Computed values

gaseous TaI3, name: tantalum triiodide / ωB97X-D3(BJ) (remark: a ground state's spin is unsure) / E_ZPE 0.047 eV
gaseous SnHMe, name: hydrido(methyl)tin / ωB97X-D3(BJ) / E_ZPE 1.101 eV / min. harmonic vib. freq. 140 cm⁻¹ / highest harmonic frequency 3160 cm⁻¹